Calculated properties

rMS-RPBEl run on (111)-oriented vacancy-ordered double perovskite Cs₂HfBr₆ surface, 18.7 Å slab finished: computed band-gap energy = 3.7 eV
HSE06 run on (111)-oriented Tl₂ReCl₆ surface [Fm3̄m, cubic], 16.9 Å slab (remark: not the ground state) finished: computed band-gap energy = 2.7 eV
LDA run on (100)-oriented Bi₂CuO₄ surface [I4/mmm, tetragonal], 7.8 Å slab finished: computed band-gap energy = 0.0 eV; vs experiment: Bi2CuO4 (P4/ncc): band gap 1.8 eV (p-type)
HSE12 run on (010)-oriented β-SrHN surface, 7.8 Å slab finished: computed band-gap energy = 2.5 eV
r2SCAN run on Au₃InGaSb [P2₁/m, monoclinic] finished: computed band-gap energy = 0.0 eV
HSE06+D3 run on ScI₃ [R3̄, rhombohedral], 2D sheet, 4 layers thick finished: computed band-gap energy = 3.3 eV
HSE06 run on Zr3NbBi, (001) film, about 11 Å thick (on the ordered crystal's own axes), with As for the outermost Bi finished: computed band-gap energy = 0.0 eV
r2SCAN run on (110)-oriented TiIrZn₂ surface [F4̄3m, cubic], 6.5 Å slab finished: computed band-gap energy = 0.0 eV